PET-OMAD-S (machine-learned potential) run on RhSn4 [#68], (110) slab, 5.5 Å thin film (remark: doubtful) finished: specific surface energy = 0.54 J/m²
r²SCAN run on Nb4GeSe8 [#216], (001) slab, 15.6 Å thin film finished: specific surface energy = 0.25 J/m²
PET-OMAD-S (machine-learned potential) run on Sr3MgIn [#63], (001) slab, 11.5 Å thin film finished: specific surface energy = 0.40 J/m²
PET-OMat-S (machine-learned potential) run on Ti2Sn [Pnma], (001) surface, 8.6 Å film finished: specific surface energy = 1.65 J/m²
rMS-RPBEl run on CaNiSi2 [#194], (11-20) slab, 7.7 Å thin film (remark: doubtful: it includes the strain energy of another functional's geometry) finished: specific surface energy = 1.03 J/m²
GGA-PBEsol run on Y5GaAl4 [#123], (110) slab, 10.1 Å thin film finished: specific surface energy = 1.21 J/m²
DFT-LDA run on Y3Cu2 [#65], (100) slab, 8.9 Å thin film (remark: doubtful: it includes the strain energy of another functional's geometry) finished: specific surface energy = 1.25 J/m²
PBEsol+SOC run on UTcC2 [#62], (001) slab, 5.5 Å thin film (remark: doubtful: it includes the strain energy of another functional's geometry) finished: specific surface energy = 3.02 J/m²
r2SCAN+rVV10 run on Ti3Ru2 [#123], (101) slab, 9.0 Å thin film finished: specific surface energy = 3.12 J/m²
r²SCAN run on Ti2NbAl5 [I4/mmm], (100) surface, 5.9 Å film finished: specific surface energy = 1.85 J/m²
vdW-DF2 run on dibismuth tetroxide (BiO2) [#15], (001) slab, 6.6 Å thin film (remark: doubtful: it includes the strain energy of another functional's geometry) finished: specific surface energy = 0.89 J/m²
DFT-LDA run on NiCuAl [Cmcm], (010) surface, 17.6 Å film (remark: doubtful: it includes the strain energy of another functional's geometry) finished: specific surface energy = 2.24 J/m²
PET-MAD-S 1.6 (machine-learned potential) run on WRh2 [#141], (101) slab, 7.6 Å thin film finished: specific surface energy = 3.26 J/m²
DFT-LDA run on RbMnVCl6 [P312], (11-20) surface, 9.5 Å film (remark: doubtful: it includes the strain energy of another functional's geometry) finished: specific surface energy = 0.37 J/m²
MACE-MPA-0 (machine-learned potential) run on Co2MoSi3 [#160], (11-20) slab, 3.8 Å thin film finished: specific surface energy = 1.83 J/m²
r2SCAN+D3(BJ) run on Y3Ge2 [#127], (100) slab, 7.5 Å thin film finished: specific surface energy = 1.52 J/m²
HSE run on Al2BP2As [#119], (100) slab, 5.5 Å thin film (remark: doubtful: it includes the strain energy of another functional's geometry) finished: specific surface energy = 0.98 J/m²
GGA-PBEsol run on Be6NiZn [#166], (11-20) slab, 7.3 Å thin film finished: specific surface energy = 1.85 J/m²
GGA-PBEsol run on OsSbTe [#14], (001) slab, 9.2 Å thin film finished: specific surface energy = 1.19 J/m²
MACE-MPA-0 (machine-learned potential) run on Mg3TaPd4 [P4/mmm], (110) surface, 8.3 Å film finished: specific surface energy = 1.34 J/m²
r²SCAN run on Cs2TiF4Cl2 [#12], (010) slab, 3.4 Å thin film (remark: doubtful: it includes the strain energy of another functional's geometry) finished: specific surface energy = 0.14 J/m²
r2SCAN+SOC run on V4Pt5Au [#123], (110) slab, 5.7 Å thin film (remark: doubtful: it includes the strain energy of another functional's geometry) finished: specific surface energy = 2.49 J/m²
PET-MAD-S 1.6 (machine-learned potential) run on Y4PtZn2Al [#166], (11-20) slab, 12.4 Å thin film finished: specific surface energy = 1.11 J/m²
r2SCAN+SOC run on NbCu2 [#139], (100) slab, 4.1 Å thin film finished: specific surface energy = 2.22 J/m²